Calculated properties

Calculations on vacancy-assisted Zr migration in cubic OsAl (Pm-3m) (on Al's site, paired with a vacancy of Al) with PBEsol on r2SCAN geometries (remark: the same calculation in r2SCAN missed its lab check; an upper bound) yield an activation energy of diffusion at a fixed vacancy concentration of 3.79 eV.